a dangling-bond center Ga2In≡As• with added Cl near the interface of Al2O3-capped In0.5Ga0.5As(110) (interface 2: lower (110) face of In0.5Ga0.5As abutting Al2O3, 1.0 Å into In0.5Ga0.5As) was studied in HSE06 (remark: one site in one model; one charge is only metastable; a lower structure may be missing; the passivant also bonds to other atoms; the passivant doesn't stay bonded at the defect; the defect moves or rebonds away from this site; a nearby site is lower; a lower state of another sort isn't counted; this method missed its lab check), where its transition level above valence band of In0.5Ga0.5As (0/-1) equals 0.97 eV and its transition level above valence band of In0.5Ga0.5As (0/-2) equals 0.94 eV.